CdMgSi2P4 [#82] was studied in r2SCAN meta-GGA, where its static dielectric constant equals 11.
Within r2SCAN meta-GGA, the silver lanthanum oxide AgLaO2 [#166] is found to have a static dielectric constant of 12.